First-principles data

Calculations on ScGe<sub>2</sub>BiTe<sub>5</sub> [P3m1] (-2% biaxial strain in the (0001) plane) with TASK yield an orientationally averaged effective hole mass (harmonic average) of 0.152 m0.
With r²SCAN, we obtain for Pb3STeSe [C2/m] (ε_biax = -1.2% in the (100) plane) an orientationally averaged effective hole mass (harmonic average) of 0.139 m0, a strain energy per atom of 1.826 meV per atom and a mean in-plane stress σ<sub>∥</sub> (positive = tensile) of -0.816 GPa.
With r²SCAN, we obtain for MgHg<sub>4</sub>Zn<sub>2</sub>Te<sub>7</sub> [Imm2] an orientationally averaged effective hole mass (harmonic average) of 0.107 m0.
Calculations on C<sub>4</sub>H<sub>5</sub>F<sub>2</sub>NO<sub>2</sub> [P2<sub>1</sub>/c] (at 1.5 GPa) with r²SCAN+D3(BJ) (remark: doubtful) yield an orientationally averaged effective hole mass (harmonic average) of 7.305 m0.
Calculations on zinc oxide [R3m] (-3% biaxial strain in the (10-10) plane) with r²SCAN yield an orientationally averaged effective hole mass (harmonic average) of 0.558 m0, a strain energy per atom of 12.38 meV per atom and a mean in-plane stress σ<sub>∥</sub> (positive = tensile) of -5.478 GPa. In the lab, unstrained ZnO (wurtzite, P63mc) shows a hole mass of 0.59 m_e.
Calculations on Sr2MgSe3 [P-3m1] with GGA-PBEsol yield an orientationally averaged effective hole mass (harmonic average) of 0.371 m0, a Hill-averaged shear modulus G<sub>H</sub> of 28.44 GPa, a Young's modulus (Voigt–Reuss–Hill average) of 71.87 GPa, a C<sub>11</sub> of 82.82 GPa and a C<sub>12</sub> of 33.50 GPa.
Calculations on Cd6S5Se [R3m] (at 2 GPa) with r²SCAN yield an orientationally averaged effective hole mass (harmonic average) of 0.433 m0.
With GLLB-SC, we obtain for SrPdBr<sub>6</sub> [R-3] (remark: doubtful) an orientationally averaged effective hole mass (harmonic average) of 7.497 m0.